{"formula": "free pair of neutral phosphorus and gold atoms", "case": "lowest electronic state found, relative to the separate atoms", "xc": "scalar-relativistic r²SCAN", "remark": "not checked against measurements", "interaction energy (0.25 Å apart) [eV]": 10948.2, "interaction energy (0.3 Å apart) [eV]": 7008.2, "interaction energy (0.35 Å apart) [eV]": 4712.8, "interaction energy (0.4 Å apart) [eV]": 3277.4, "interaction energy (0.45 Å apart) [eV]": 2324.9, "interaction energy (0.5 Å apart) [eV]": 1681.1}
{"formula": "free pair of neutral argon and manganese atoms", "case": "lowest electronic state found, relative to the separate atoms", "xc": "scalar-relativistic PBE0", "remark": "not checked against measurements", "interaction energy (0.2 Å apart) [eV]": 8611.8, "interaction energy (0.25 Å apart) [eV]": 5416.7, "interaction energy (0.3 Å apart) [eV]": 3548.9, "interaction energy (0.35 Å apart) [eV]": 2404.4, "interaction energy (0.4 Å apart) [eV]": 1672.7, "interaction energy (0.45 Å apart) [eV]": 1201.4}
{"formula": "(Ga, Ta) co-doped monoclinic Hf₀.₅Zr₀.₅O₂ (P21/c) with 6.25% Ga and 6.25% Ta on the cation sites", "case": "stress-free, one quasi-random Hf14Zr14Ga2Ta2O64 cell", "xc": "r²SCAN+rVV10", "mean Bader charge of Ga [e]": 2.02, "mean Bader charge of Hf [e]": 2.72, "mean Bader charge of Zr [e]": 2.68, "mean Bader charge of Ta [e]": 3.04, "mean Bader charge of O [e]": -1.34}
{"formula": "amorphous HfO₂ (6.7 OH/nm²)", "case": "etch step *Hf + *OH + HF(g) → *Hf-F + H2O(g) (HF turning OH into H2O), 1.19 nm² cell", "xc": "ωB97M-V//r²SCAN+rVV10", "remark": "not checked against measurements; a better way to the gas may need less; one patch of a glass that a learned potential made; other bonds change too", "overall barrier (largest rise from any state to a later one, desorption included) [eV]": 0.94}
{"formula": "AgYSi", "sg": "P6̄2m", "case": "r2SCAN structure", "xc": "PBEsol", "mean Fermi velocity [×10⁵ m/s]": 3.49}
{"formula": "L10 CdPd", "case": "(100) top surface, current along [010], single crystal with fully diffuse surfaces", "xc": "r²SCAN + a Boltzmann size-effect model", "remark": "not checked against measurements; its bulk resistivity comes from a calculation that missed its lab check", "square-wire resistivity at 295 K (5 nm wide) [μΩ cm]": 45.9, "square-wire resistivity at 295 K (10 nm wide) [μΩ cm]": 25.4, "square-wire resistivity at 295 K (20 nm wide) [μΩ cm]": 14.8}
{"formula": "H interstitial in low-density amorphous InGaZnO₄ (4.75 g/cm³)", "case": "168-atom sample no. 6", "xc": "HSE06 + transition-state theory with r²SCAN prefactors", "remark": "a learned potential made the glass; the activation energy is too high, to judge by measurements", "log10 of the defect's diffusivity in cm²/s (at 100 °C, Fermi level at the conduction band minimum, with trapping at charge -1)": -20.8, "log10 of the defect's diffusivity in cm²/s (at 200 °C, Fermi level at the conduction band minimum, with trapping at charge -1)": -16.8, "log10 of the defect's diffusivity in cm²/s (at 300 °C, Fermi level at the conduction band minimum, with trapping at charge -1)": -14.2, "log10 of the defect's diffusivity in cm²/s (at 400 °C, Fermi level at the conduction band minimum, with trapping at charge -1)": -12.3}
{"formula": "gas-phase reaction MoF6 + H2O → MoF5(OH) + HF", "xc": "r²SCAN-D4//PBE0-D3(BJ)", "remark": "not checked against measurements", "reaction enthalpy at 298 K [kJ/mol]": 17.1}
{"formula": "orthorhombic Hf₀.₅Zr₀.₅O₂ thin film between (111)-oriented TiN electrodes, with 5.6 additional oxygen atoms per square nanometer", "case": "Zr atom (bonded to 6 O at 2.04 to 2.34 Å and 1 F at 2.24 Å; bonded to the added F; 2.9 Å into the orthorhombic Hf0.5Zr0.5O2 from the electrode's outer plane that the polarization points away from) at F on O's site (1.3 Å outside the electrode's outer plane that the polarization points away from) in a stack", "xc": "PBEsol ΔSCF on r²SCAN geometries", "remark": "atoms' shifts narrowly missed their lab check; one small model of the interface; the oxide has a head-to-head domain wall; a final state screened by an electron from the metal, up to 1 eV under the poorly screened one; the oxide's binding energies are probably too high", "difference of the Zr 3d binding energy from that of gaseous ZrF4 (the solid's counted from the Fermi level, and the gas's from the vacuum level) [eV]": -8.75}
{"formula": "gaseous RuCp(dmpd)", "case": "name: (cyclopentadienyl)(2,4-dimethylpentadienyl)ruthenium", "xc": "binary-encounter-Bethe (BEB) theory on Hartree-Fock orbitals with an ωB97M-V threshold", "remark": "not checked against measurements; Hartree-Fock's electronic state may differ from DFT's", "total electron-impact ionization cross section at 8 eV [Å²]": 0.277, "total electron-impact ionization cross section at 10 eV [Å²]": 1.15, "total electron-impact ionization cross section at 12 eV [Å²]": 2.94, "total electron-impact ionization cross section at 15 eV [Å²]": 6.04, "total electron-impact ionization cross section at 20 eV [Å²]": 12.9, "total electron-impact ionization cross section at 30 eV [Å²]": 23.1}
{"formula": "a shorted capacitor of polar (Pca21) Hf0.5Zr0.5O2 (001) between TaN(110) electrodes", "case": "8 cation planes thick, ordered alloy, rock-salt TaN strained to fit the film, abrupt single-domain model, polarization counted from cubic fluorite", "xc": "HSE06 band edges on the r²SCAN+rVV10 line-up", "remark": "this method missed its lab check", "electron barrier (interface that the polarization points away from) [eV]": 2.06, "electron barrier (interface that the polarization points toward) [eV]": 1.39, "hole barrier (interface that the polarization points away from) [eV]": 3.69, "hole barrier (interface that the polarization points toward) [eV]": 4.36}
{"formula": "hydroxyl-terminated α-Al₂O₃(0001) at a bridging OH coverage of 15.3 nm⁻²", "case": "C atom (bonded to 2 O and C) of intact adsorbed CF3COOH, coverage 0.73 per nm²", "xc": "r²SCAN+rVV10", "remark": "partly dissociated, with a bond stretched by over 18%", "shortest bond length C-O [Å]": 1.23, "longest bond length C-O [Å]": 1.28, "bond length C-C [Å]": 1.55, "height above the adsorbate-free surface's top heavy atom [Å]": 3.0}
{"formula": "zinc blende SiC", "case": "tantalum on the silicon site, charge +1, no free-carrier scattering, 1e20 defects/cm³", "xc": "r²SCAN + T-matrix and Boltzmann transport", "remark": "this method missed its lab check on dopants that give free carriers; the defect's scattering is probably a little low", "mean phonon-defect scattering rate from the force-constant change alone (2 THz) [ns⁻¹]": 0.15, "mean phonon-defect scattering rate from the force-constant change alone (3 THz) [ns⁻¹]": 0.80, "mean phonon-defect scattering rate from the force-constant change alone (4 THz) [ns⁻¹]": 2.7, "mean phonon-defect scattering rate from the force-constant change alone (6 THz) [ns⁻¹]": 18, "mean phonon-defect scattering rate from the force-constant change alone (8 THz) [ns⁻¹]": 71, "mean phonon-defect scattering rate from the force-constant change alone (12 THz) [ns⁻¹]": 28}
{"formula": "bare Cu(111) surface", "case": "inhibitor layer of butylsilane (bound by SiH3(nBu) → SiC4H11* + ½ H2), 1.48 nm² cell", "xc": "rev-vdW-DF2//r²SCAN+rVV10", "remark": "r2SCAN+rVV10 missed its lab check on layers' densities and losses", "reaction energy per added molecule (from 4 to 4.7 per nm²) [eV]": -0.54, "reaction energy per added molecule (from 4.7 to 5.4 per nm²) [eV]": -0.65}
{"formula": "the gas-phase dissociative electron attachment e⁻ + ZnMe2(PH3) → ZnMe(PH3) + CH3⁻", "xc": "CCSD(T)//ωB97X-D3(BJ)", "remark": "not checked against measurements", "thermochemical threshold energy at 0 K [eV]": 3.19}
{"formula": "CoSi₂", "sg": "Fm3̄m", "case": "free-standing [100] NW (diameter 1.04 nm), 36 atoms per repeat, as Co12Si24", "xc": "PBEsol on rescaled r²SCAN geometries", "density of states at the Fermi level [states/(eV atom)]": 0.528}
{"formula": "AlHF on Rh(111)", "xc": "rev-vdW-DF2", "remark": "a bond is so stretched that an adsorbate may be little more than its pieces", "net Bader charge on the adsorbate [e]": 1.04, "work function change on adsorption (one adsorbate per 1.01 nm²) [eV]": 0.41, "highest harmonic wavenumber of the adsorbate [cm-1]": 1868}
{"formula": "CHC adsorbate layer on the mixed Si–Ti termination of C54 TiSi₂(131) (axis convention a < b < c)", "case": "1.11 nm² cell", "xc": "optB88-vdW//rev-vdW-DF2", "remark": "not checked against measurements; the surface itself rearranges; at best metastable in rev-vdW-DF2", "mean formation energy per adsorbate (10.9 per nm², against CH4(g) and H2(g)) [eV]": 3.71}
{"formula": "V_Si near the interface of 4H-SiC with SiO₂ on both polar c-plane faces", "case": "3.8 Å into the 4H-SiC from interface 2, the C face, (000-1), of 4H-SiC against SiO2, at a site bonded to 4 C", "xc": "HSE06", "remark": "one site in one model; the defect moves or rebonds away from this site", "net spin moment (charge state 0) [μB]": 2, "shortest distance across the vacancy, C-C (charge state 0) [Å]": 1.57, "largest Hirshfeld spin of one atom, on C (charge state 0) [μB]": 0.48}
{"formula": "gaseous AuBr2", "case": "name: gold dibromide", "xc": "ωB97M-V//ωB97X-D3(BJ)", "Br 4p share of the orbital emptied by vertical ionization [%]": 86, "Au 5d share of the orbital emptied by vertical ionization [%]": 13, "root-mean-square radius of the orbital emptied by vertical ionization [Å]": 2.5}
{"formula": "entrance complex for the InCl₂ + CH₃Cl abstraction channel of the gas-phase InCl₃ + CH₃ reaction", "case": "doublet", "xc": "PBE0-D3(BJ)//ωB97X-D3(BJ)", "remark": "not checked against measurements", "enthalpy at 298 K relative to the separated reactants [kJ/mol]": -43.1}
{"formula": "bare Mo(110) surface", "case": "reaction SiMe2(nOct)(NMe2) → C12H28NSi* + H* (by C-H scission; SiMe2(nOct)(NMe2) = (dimethylamino)dimethyl(octyl)silane), 1.54 nm² cell, gas at 10 Pa", "xc": "transition-state theory on r²SCAN+rVV10", "remark": "this method missed its lab check on sticking probabilities; crowded by its periodic images", "Arrhenius activation energy of the reaction from the adsorbed state (250 °C) [eV]": 0.35, "log10 of the prefactor of the reaction from the adsorbed state in s⁻¹ (250 °C)": 12.5, "log10 of the rate constant of the reaction from the adsorbed state in s⁻¹ (250 °C)": 9.1, "log10 of the reverse rate constant in s⁻¹ (250 °C)": 1.9, "log10 of the reaction probability per collision (250 °C)": 0.0}
{"formula": "gas-phase reaction SiCl3(O2CH) → SiCl3 + O2CH", "xc": "a collision-limit estimate on ωB97M-V//PBE0-D3(BJ)", "remark": "not checked against measurements", "log10 of an upper bound on the high-pressure rate constant in s⁻¹ (200 °C)": -35.4, "log10 of an upper bound on the high-pressure rate constant in s⁻¹ (300 °C)": -25.9, "log10 of an upper bound on the high-pressure rate constant in s⁻¹ (400 °C)": -19.2}
{"formula": "third TS of the aqueous Ge(OH)F₂-OGe(OH)₃ + HF reaction (Ge-O bond-breaking pathway, cluster model of GeO₂)", "case": "3 further explicit waters, etchant at 1 mol/L, associative path; at this point: H transfer", "xc": "B3LYP-D4/C-PCM", "Ge-O distance (bond to the leaving group) [Å]": 1.946, "magnitude of the imaginary frequency [cm-1]": 282}
{"formula": "bare W(110) surface", "case": "reaction Ru(tmm)(CO)3 → Ru(tmm)(CO)3* (between the inhibitors; Ru(tmm)(CO)3 = tricarbonyl(trimethylenemethane)ruthenium) at a full inhibitor layer of ethanol (bound by EtOH → C2H5O* + ½ H2; 6.7 per nm²), less one molecule per cell,, 1.48 nm² cell, gas at 10 Pa", "xc": "transition-state theory on rev-vdW-DF2//r²SCAN+rVV10", "remark": "not checked against measurements; a structure isn't fully relaxed; from a constrained structure, not a true saddle; the inhibitors move aside, over an unknown barrier; the reference layer relaxed to a lower form; the top may be a constrained point on the way into the layer; with estimated vibrations", "log10 of the net rate per site in s⁻¹, ignoring competing reactions (150 °C)": -17.0, "log10 of the net rate per site in s⁻¹, ignoring competing reactions (250 °C)": -14.3, "log10 of the net rate per site in s⁻¹, ignoring competing reactions (350 °C)": -12.4}
{"formula": "a 4-layer stack of InSe in AbbA BccB CbbC BaaB stacking", "case": "sites lettered from the bottom, anions in capitals", "xc": "r²SCAN+rVV10", "remark": "not checked against measurements", "share of the conduction band minimum on layer 1 from the bottom [%]": 19, "share of the conduction band minimum on layer 2 from the bottom [%]": 30, "share of the conduction band minimum on layer 3 from the bottom [%]": 30, "share of the conduction band minimum on layer 4 from the bottom [%]": 20}
{"formula": "transition state of the gas-phase oxidative addition Ru(acac)2(CO) + NH3 → RuH(acac)2(NH2)(CO)", "case": "singlet path; acac: acetylacetonate", "xc": "ωB97X-D3(BJ)", "magnitude of the imaginary frequency [cm-1]": 1004, "total Hirshfeld charge on the first reactant's atoms [e]": -0.07}
{"formula": "CH₃-terminated amorphous SiO₂ (4.1 Si-CH₃ nm⁻²)", "case": "N atom (in a molecule with no bond to the surface; bonded to 2 C and Zr; one of 4 alike) of intact adsorbed Zr(NMe2)4, coverage 0.69 per nm²", "xc": "PBEsol ΔSCF on r²SCAN+rVV10 geometries", "remark": "its lab check passed, but had no case like this; one small patch, and a learned potential made the glass", "core-level N 1s binding energy (from the vacuum level of the adsorbate-free surface, calibrated to one measured line) [eV]": 402.30}
{"formula": "InN", "case": "tin on the indium site, charge +1", "xc": "PBEsol", "remark": "the host's gap nearly or wholly closes in this functional", "on-site force constant of Sn (softest direction) [eV/Å²]": 19.0, "on-site force constant of Sn (intermediate direction) [eV/Å²]": 19.8, "on-site force constant of Sn (stiffest direction) [eV/Å²]": 19.8}
{"formula": "asymmetric 90° grain boundary (1 -1 0)/(0 0 -1) in D023 Al3Zr", "xc": "PBEsol", "remark": "not checked against measurements", "grain boundary energy [J/m²]": 1}
{"formula": "a vacancy of S in free-standing monolayer GeS (puckered)", "xc": "HSE06", "remark": "not checked against measurements", "formation energy when neutral (from α-S) [eV]": 1.98, "formation energy when neutral (Ge-rich) [eV]": 1.53, "formation energy when neutral (S-rich) [eV]": 1.98}
{"formula": "hcp Ru(0001) / 3 atomic planes of N-terminated rock-salt TiN(111) / CsCl-type RuAl(110) junction", "case": "listed from the bottom up, matched at 12:10:6 surface cells, strained by up to 3.8%, each crystal's close-packed rows turned from the last one's by 27° then 21°", "xc": "LAK + Landauer transport", "remark": "the same calculation in r2SCAN missed its lab check on sharp joins of pure metals; an idealized interface", "specific resistance [fΩ m²]": 3.87, "mean electron reflection probability (incident from the lower Ru) [%]": 86.9, "mean electron reflection probability (incident from the upper RuAl) [%]": 83.6, "Landauer conductance per area [×10¹⁵ S/m²]": 0.2204}